Calculated properties

[r2SCAN meta-GGA] Cs2GeAs2 [Ibam]: As EFG V_zz = -23.43 10²¹ V/m², EFG asymmetry parameter η at As = 0.71, ⁷⁵As NQR frequency = 95.2 MHz, C_Q(⁷⁵As) = 176.2 MHz
[r2SCAN meta-GGA] CsRh2As2 [I4/mmm]: As EFG V_zz = -6.37 10²¹ V/m², EFG asymmetry parameter η at As = 0.00, ⁷⁵As NQR frequency = 24.0 MHz, C_Q(⁷⁵As) = 47.9 MHz